Computed values

Within DFT-PBEsol, a film with its surfaces parallel to the (110) planes of AuLa (thickness ~10 Å, Y replacing the outermost La atoms) is found to have a mean nearest-neighbour (NN) spacing of 2.969 angstrom, a height difference Δz between the highest and lowest atoms of 7.688 angstrom and a nearest-neighbour separation between a substitutional atom and the host film of 2.900 angstrom. Within DFT-PBEsol, a (100) slab of Al2NiPt [P21] (thickness t = 4.7 Å) is found to have a mean nearest-neighbour (NN) spacing of 2.431 angstrom, a film thickness t from the outermost nuclear positions of 3.028 angstrom and a smallest interatomic separation of 2.421 angstrom. A (010) slab of In3P2Sb [Imm2] (thickness t = 6.5 Å) was studied in DFT-PBEsol, where its mean nearest-neighbour (NN) spacing equals 2.582 angstrom, its film thickness t from the outermost nuclear positions equals 4.759 angstrom and its smallest interatomic separation equals 2.534 angstrom. A (100) slab of AlCu3In2O6 [C2/m] (thickness t = 15.2 Å) was studied in DFT-PBEsol, where its mean nearest-neighbour (NN) spacing equals 1.887 angstrom, its film thickness t from the outermost nuclear positions equals 13.60 angstrom and its smallest interatomic separation equals 1.790 angstrom. A (100) slab of gamma-CuTi-type AgTi (thickness t = 7.3 Å) was studied in DFT-PBE, where its mean nearest-neighbour (NN) spacing equals 2.780 angstrom, its film thickness t from the outermost nuclear positions equals 5.915 angstrom and its smallest interatomic separation equals 2.661 angstrom. Within DFT-PBEsol, a (10-10) slab of C3NbTa2 [P-3m1] (thickness t = 10.9 Å) is found to have a mean nearest-neighbour (NN) spacing of 2.114 angstrom, a film thickness t from the outermost nuclear positions of 9.678 angstrom and a smallest interatomic separation of 2.012 angstrom. Within DFT-PBE, a (11-20) slab of C2NbTa [P-6m2] (thickness t = 6.1 Å) is found to have a mean nearest-neighbour (NN) spacing of 2.111 angstrom, a film thickness t from the outermost nuclear positions of 4.452 angstrom and a smallest interatomic separation of 2.036 angstrom. Within DFT-PBE, a (001) slab of baddeleyite-type HfO2 (thickness t = 5.3 Å) is found to have a mean nearest-neighbour (NN) spacing of 1.989 angstrom, a film thickness t from the outermost nuclear positions of 4.494 angstrom and a smallest interatomic separation of 1.977 angstrom. The (001) surface of rutile WO2 [P42/mnm] (6.7 Å film) was studied in DFT-PBEsol, where its mean nearest-neighbour (NN) spacing equals 1.924 angstrom, its film thickness t from the outermost nuclear positions equals 5.151 angstrom and its smallest interatomic separation equals 1.895 angstrom. A (10-10) slab of BaNaP [P-62m] (thickness t = 20.4 Å) was studied in DFT-PBEsol, where its mean nearest-neighbour (NN) spacing equals 3.038 angstrom, its film thickness t from the outermost nuclear positions equals 19.23 angstrom and its smallest interatomic separation equals 2.851 angstrom. A (001) slab of O4TiZr [P2/c] (thickness t = 5.2 Å) was studied in DFT-PBE, where its mean nearest-neighbour (NN) spacing equals 1.896 angstrom, its film thickness t from the outermost nuclear positions equals 3.654 angstrom and its smallest interatomic separation equals 1.769 angstrom. A (10-10) slab of O2Si [R32] (thickness t = 4.6 Å) was studied in DFT-PBE, where its mean nearest-neighbour (NN) spacing equals 1.617 angstrom, its film thickness t from the outermost nuclear positions equals 2.333 angstrom and its smallest interatomic separation equals 1.537 angstrom. The (010) surface of orthorhombic PtSi [Pnma] (7.3 Å film) was studied in DFT-PBE, where its mean nearest-neighbour (NN) spacing equals 2.390 angstrom, its film thickness t from the outermost nuclear positions equals 5.395 angstrom and its smallest interatomic separation equals 2.362 angstrom. A (100) slab of CoRuSi2 [P21] (thickness t = 13.8 Å) was studied in DFT-PBE, where its mean nearest-neighbour (NN) spacing equals 2.325 angstrom, its film thickness t from the outermost nuclear positions equals 12.62 angstrom and its smallest interatomic separation equals 2.299 angstrom. Within DFT-PBE, a (010) slab of GeSb2SnTe5 [Cm] (thickness t = 12.4 Å) is found to have a mean nearest-neighbour (NN) spacing of 2.846 angstrom, a film thickness t from the outermost nuclear positions of 10.04 angstrom and a smallest interatomic separation of 2.747 angstrom. Within DFT-PBE, a film with its surfaces parallel to the (110) planes of CdSe (thickness ~13 Å, S replacing the outermost Se atoms) is found to have a mean nearest-neighbour (NN) spacing of 2.593 angstrom, a height difference Δz between the highest and lowest atoms of 10.98 angstrom and a nearest-neighbour separation between a substitutional atom and the host film of 2.517 angstrom. A (111) slab of L12 In3Sc (thickness t = 5.1 Å) was studied in DFT-PBEsol, where its mean nearest-neighbour (NN) spacing equals 2.999 angstrom, its film thickness t from the outermost nuclear positions equals 2.830 angstrom and its smallest interatomic separation equals 2.999 angstrom. Within PBE+D3(BJ), a two-dimensional structure of InTe [P63/mmc] (3L) is found to have a mean nearest-neighbour (NN) spacing of 2.824 angstrom, a height difference Δz between the highest and lowest atoms of 23.14 angstrom and a mean interlayer d-spacing of 8.768 angstrom. Within DFT-PBE, the (100) surface of WMnAs [P4/nmm] (9.4 Å film) (remark: doubtful) is found to have a mean nearest-neighbour (NN) spacing of 2.459 angstrom, a film thickness t from the outermost nuclear positions of 7.907 angstrom and a smallest interatomic separation of 2.384 angstrom. A (001) slab of ReSTe [F-43m] (thickness t = 15.3 Å) was studied in DFT-PBE, where its mean nearest-neighbour (NN) spacing equals 2.484 angstrom, its film thickness t from the outermost nuclear positions equals 13.41 angstrom and its smallest interatomic separation equals 2.284 angstrom. Within DFT-PBEsol, a (11-20) slab of CSSiZn [R3m] (thickness t = 6.6 Å) is found to have a mean nearest-neighbour (NN) spacing of 1.951 angstrom, a film thickness t from the outermost nuclear positions of 6.011 angstrom and a smallest interatomic separation of 1.767 angstrom. Within DFT-PBE, a (11-20) slab of BaHgO2 [R-3m] (thickness t = 8.4 Å) is found to have a mean nearest-neighbour (NN) spacing of 2.128 angstrom, a film thickness t from the outermost nuclear positions of 5.945 angstrom and a smallest interatomic separation of 1.969 angstrom. Within DFT-PBE, a (110) slab of PPbSeY [P4/mmm] (thickness t = 5.9 Å) is found to have a mean nearest-neighbour (NN) spacing of 2.804 angstrom, a film thickness t from the outermost nuclear positions of 3.248 angstrom and a smallest interatomic separation of 2.640 angstrom. A (010) slab of N3NbTiZr [Imm2] (thickness t = 4.4 Å) was studied in DFT (r2SCAN), where its mean nearest-neighbour (NN) spacing equals 2.152 angstrom, its film thickness t from the outermost nuclear positions equals 2.607 angstrom and its smallest interatomic separation equals 2.137 angstrom. A (11-20) slab of rhombohedral GeTe (thickness t = 8.3 Å) was studied in DFT-PBEsol, where its mean nearest-neighbour (NN) spacing equals 2.775 angstrom, its film thickness t from the outermost nuclear positions equals 6.464 angstrom and its smallest interatomic separation equals 2.774 angstrom. Within DFT-PBEsol, a (110) slab of CoNiPd2 [Pmmm] (thickness t = 8.5 Å) is found to have a mean nearest-neighbour (NN) spacing of 2.497 angstrom, a film thickness t from the outermost nuclear positions of 6.526 angstrom and a smallest interatomic separation of 2.392 angstrom. Within DFT-PBE, a (010) slab of As4NbV [Cm] (thickness t = 6.7 Å) is found to have a mean nearest-neighbour (NN) spacing of 2.518 angstrom, a film thickness t from the outermost nuclear positions of 5.208 angstrom and a smallest interatomic separation of 2.414 angstrom. Within DFT-PBEsol, a (11-20) slab of LaNaO2 [R-3m] (thickness t = 7.3 Å) is found to have a mean nearest-neighbour (NN) spacing of 2.265 angstrom, a film thickness t from the outermost nuclear positions of 5.369 angstrom and a smallest interatomic separation of 2.253 angstrom. Within DFT-PBEsol, a (10-10) slab of wurtzite CdS (thickness t = 14.3 Å) is found to have a mean nearest-neighbour (NN) spacing of 2.484 angstrom, a film thickness t from the outermost nuclear positions of 12.33 angstrom and a smallest interatomic separation of 2.405 angstrom. Within DFT (LDA), a (001) slab of β-NOTa [P21/c] (thickness t = 7.6 Å) is found to have a mean nearest-neighbour (NN) spacing of 1.948 angstrom, a film thickness t from the outermost nuclear positions of 7.242 angstrom and a smallest interatomic separation of 1.902 angstrom. A two-dimensional structure of HfS4V [P2/m] (2L) was studied in PBE+D3(BJ), where its mean nearest-neighbour (NN) spacing equals 2.414 angstrom, its height difference Δz between the highest and lowest atoms equals 8.611 angstrom and its mean interlayer d-spacing equals 5.620 angstrom. A (100) slab of HfSe4Zr [I-4m2] (thickness t = 10.5 Å) was studied in DFT-PBEsol, where its mean nearest-neighbour (NN) spacing equals 2.543 angstrom, its film thickness t from the outermost nuclear positions equals 8.777 angstrom and its smallest interatomic separation equals 2.473 angstrom.